Task: estimate the HSE06 result for malanite (Pt2CuS4) (non-spin-polarized).
Answer: density 7.80 g/cm3

Q: What does r2SCAN give for the Pm-Ag-Cd compound PmAg4Cd (F-43m, cubic) (remark: 4f moments left out)?
A: The net magnetic moment μ is 0.0 μB/atom.